Calculated properties

formula & space group & theory & result \\
\hline
Na$_5$LiFe$_2$C$_2$O$_{14}$P$_2$ & Pm & r2SCAN+U & average volume per atom 11.5 Å^3/atom \\
rock-salt VN & Fm-3m & DFT (r2SCAN) & number of electrons in occupied 3d states per V atom 3.4; centre of gravity of the occupied V 3d states with respect to the Fermi energy -3.22 eV; number of electrons in occupied 2p states per N atom 4.2; centre of gravity of the occupied N 2p states with respect to the Fermi energy -5.56 eV \\
Nb$_4$Ta$_3$Zr & P4/mmm & DFT (r2SCAN) & total DOS at the Fermi energy calculated with SOC 1.53 per eV per atom; cohesive energy per atom with spin-orbit coupling (SOC) 6.64 eV/atom \\
BaC$_2$O$_2$N$_2$ & R-3c & r2SCAN with spin–orbit coupling & spin splitting ΔE$_{VB}$ 0.00 meV; spin-splitting parameter α of the valence band 0.00 eV Å; conduction-electron spin splitting 0.00 meV; linear spin-splitting coefficient of the conduction band 0.00 eV Å \\
FeMgCuLaO$_6$ & Pc & r2SCAN+U & V$_{zz}$(La) -12.0 ×10²¹ V/m²; η$_Q$(La) 0.88; absolute value of eQV_zz/h at the lanthanum nucleus 59.9 MHz; maximum lanthanum nuclear quadrupole resonance (NQR) frequency 11.8 MHz; V$_{zz}$(Cu) -14.3 ×10²¹ V/m²; η$_Q$(Cu) 0.03 \\
SnGa$_2$Ir & Cmcm & DFT (r2SCAN) & plasma frequency 4.29 eV; RMS Fermi velocity 6.57 ×10⁵ m/s; λ × ρ$_0$ 18.5 ×10⁻¹⁶ Ω m²; lowest Drude plasma frequency 3.70 eV; maximum plasma energy ħω_p 5.22 eV; figure of merit ρλ along the optimal transport axis 13.4 ×10⁻¹⁶ Ω m² \\
IrSbSe & Pca2$_1$ & r2SCAN shifted to the HSE06 gap & n(0) 3.78; ion-clamped dielectric constant 14.3; RI at 589 nm 4.67; birefringence Δn at long wavelengths 0.012; refractive-index anisotropy at 589 nm 0.097; direct absorption onset at α = 1 μm⁻¹ 2.03 eV \\
SnCo$_2$Fe$_4$Si & P-4m2 & DFT (r2SCAN) & plasma frequency 5.45 eV; RMS Fermi velocity 4.73 ×10⁵ m/s; λ × ρ$_0$ 10.3 ×10⁻¹⁶ Ω m²; lowest Drude plasma frequency 5.21 eV; maximum plasma energy ħω_p 5.56 eV; figure of merit ρλ along the optimal transport axis 9.88 ×10⁻¹⁶ Ω m² \\